{"formula": "antimony selenobromide (SbSeBr)", "sg": "P-3m1", "xc": "r2SCAN+D4", "bulk modulus B_0 [GPa]": 22}
{"formula": "(10-10) Cu3Sn surface", "sg": "P63/mmc", "xc": "r²SCAN", "E_vac − E_F [eV]": 4.5}
{"formula": "SmTiO2N", "sg": "Pc", "xc": "r2SCANh", "volume [Å3/atom]": 12}
{"formula": "ZrTa2SnC2", "sg": "P-6m2", "xc": "r²SCAN", "volume [Å3/atom]": 15}
{"formula": "Mg2VO4", "sg": "P4122", "case": "(001) surface, on: anion", "xc": "r²SCAN", "E_ads(H) on an anion [eV]": -0.59}
{"formula": "CaCu2Be2Si", "sg": "Cmmm", "xc": "PBEsol", "formation energy per atom [eV/atom]": -0.2}
{"formula": "CuTe", "sg": "P4/nmm", "xc": "r2SCAN+rVV10", "modulus of elasticity in shear [GPa]": 15, "Young's modulus [GPa]": 39}
{"formula": "(0 0 1) V3Ni10Zn surface", "sg": "C2/m", "case": "spin-unpolarized", "xc": "r²SCAN", "surface energy σ [J m⁻²]": 2.1}
{"formula": "Cd2TiO4", "sg": "Pnma", "xc": "r²SCAN", "magnetic moment per atom [Bohr magnetons per atom]": 0.0}
{"formula": "(0 1 0) Ba4InO surface", "sg": "Cmcm", "xc": "RPBE", "RPBE ΔE_ads(*N) [eV]": -0.13}
{"formula": "(1 1 1) Ta3B2 surface", "sg": "P4/mbm", "xc": "r²SCAN", "E_vac − E_F [eV]": 4.6}
{"formula": "Ca7CuZn8O16", "sg": "P1", "xc": "r2SCANh", "formation energy per atom [eV/atom]": -2.2}
{"formula": "Mg5Bi2Te2", "sg": "I-42d", "case": "H interstitial", "xc": "the study of a defect (r2SCAN+rVV10, against HSE06's band edges)", "ΔE_f of the defect at midgap under optimal growth conditions for its formation [eV]": 1.27}
{"formula": "TiNb2C2", "sg": "R-3m", "case": "neutral C-site vacancy, C-rich regime", "xc": "r²SCAN", "formation energy E_f [eV]": 2.5}
{"formula": "(10-14) PtSnI6 surface", "sg": "R-3", "xc": "r2SCAN+rVV10", "surface energy σ [J m⁻²]": 0.3}
{"formula": "AlCrV2O6", "sg": "R3", "xc": "HSE06", "magnetic moment per atom [Bohr magnetons per atom]": 0.1}
{"formula": "orthorhombic perovskite potassium niobate", "case": "start: r²SCAN", "xc": "G0W0@r2SCAN", "lowest direct r2SCAN+G0W0 bandgap [eV]": 4.60, "difference between the direct and fundamental band gaps (G0W0 from r2SCAN) [eV]": 0.91}
{"formula": "InTaF6", "sg": "R-3", "xc": "HSE06", "theoretical direct gap E_g^dir [eV]": 4.92}
{"formula": "KTl3Cr2V2Cl10F2", "sg": "P1", "case": "(-111) surface", "xc": "r²SCAN", "remark": "may be polar", "surface energy σ [J m⁻²]": 0.4}
{"formula": "W3Ir2Pt3", "sg": "Amm2", "xc": "r²SCAN", "theoretical energy gap [eV]": 0.0}
{"formula": "(0 2 1) YSc2Ge6SbTe12 surface", "sg": "C2/m", "xc": "r²SCAN", "surface energy σ [J m⁻²]": 0.3}
{"formula": "Mg5InTe6", "sg": "R-3m", "xc": "r²SCAN", "volume [Å3/atom]": 27}
{"formula": "epsilon-niobium nitride", "xc": "r²SCAN", "theoretical energy gap [eV]": 0.0, "experiment": "NbN (phase not stated): band gap = 0 eV (a metal, no gap)"}
{"formula": "Cu2Si2O5", "sg": "Ccc2", "xc": "r2SCAN+U+rVV10", "E_hull (compound itself excluded from the hull) [meV/atom]": 95}
{"formula": "Mg3Al2O6", "sg": "R-3m", "xc": "r²SCAN", "crystallographic density D_x [g/cm³]": 3.40, "E_hull (compound itself excluded from the hull) [meV/atom]": 91, "cohesive energy of the solid [eV/atom]": 5.73}
{"formula": "(1 0 0) CsBI4 surface", "sg": "F-43m", "xc": "band alignment in G0W0 (on r2SCAN's bands)", "remark": "the crystal distorts in a learned potential", "G0W0 ionization potential of the most stable surface [eV]": 8.03, "G0W0 electron affinity of the most stable surface [eV]": 3.46}
{"formula": "copper vanadium telluride (Cu3VTe4)", "sg": "P3m1", "case": "(10-11) facet", "xc": "r2SCAN+rVV10", "surface energy σ [J m⁻²]": 0.4}
{"formula": "Pd3Au6Sn", "sg": "Cmmm", "xc": "r2SCAN+rVV10", "crystallographic density D_x [g/cm³]": 16.12, "E_hull (compound itself excluded from the hull) [meV/atom]": 6, "cohesive energy of the solid [eV/atom]": 4.17, "electronic density of states at the Fermi level N(E_F) [per eV per atom]": 0.24}
{"formula": "HfPt8", "sg": "I4/mmm", "case": "(301) surface, slab: large", "xc": "RPBE", "RPBE ΔE_ads(*H) [eV]": -0.39, "RPBE ΔE_ads(*O) [eV]": 0.53, "RPBE adsorption energy difference E_ads(H) − E_ads(O) [eV]": -0.92}
{"formula": "Al2S3", "sg": "Cc", "xc": "HSE06+D3", "volume [Å3/atom]": 21}
{"formula": "Gd2MoO6", "sg": "C2/c", "xc": "r²SCAN", "bulk modulus B_0 [GPa]": 119}
{"formula": "SrCaBN2I", "sg": "R3m", "xc": "r²SCAN", "theoretical energy gap [eV]": 3.1}